Simulation summary

Within rev-vdW-DF2, a Hf atom occupying a Fe lattice site in Ru2FeAl (No. 166) (1/8 substitution) is found to have a density of states within about 0.4 eV of the Fermi level of 0.718 states/eV per atom, a spin polarisation near the Fermi level of 2.37 %, a net spin moment of the cell of 3.074 μB and a largest spin moment on one atom of 2.633 μB. Within HSE, Y2Hf3Zn2 (No. 160) is found to have a density of states within about 0.4 eV of the Fermi level of 0.523 states/eV per atom. Within N12, Pb substituting for Nb in Nb2AlC MAX phase (P63/mmc) (1 in 16) is found to have a density of states within about 0.4 eV of the Fermi level of 0.403 states/eV per atom. Within HSE, Sc2InS4 (No. 141) is found to have a density of states within about 0.4 eV of the Fermi level of 0.281 states/eV per atom. Within GGA-PBEsol, an Ir atom occupying a Ru lattice site in SrRu2P2 (No. 139) (1/10 substitution) is found to have a density of states within about 0.4 eV of the Fermi level of 0.339 states/eV per atom. Within GGA-PBEsol, a neutral Rh vacancy defect in RhAl3 (No. 136) (supercell size: 32 atoms) is found to have a density of states within about 0.4 eV of the Fermi level of 0.241 states/eV per atom. A neutral Mg-on-Zr antisite in MgZr2Sn (I4/mmm) (36-atom cell) was studied in r²SCAN+SOC, where its density of states within about 0.4 eV of the Fermi level equals 0.628 states/eV per atom. Within r²SCAN+rVV10, a neutral Ga antisite on the Pt site in ScPtGa (No. 187) (supercell size: 36 atoms) is found to have a density of states within about 0.4 eV of the Fermi level of 0.478 states/eV per atom.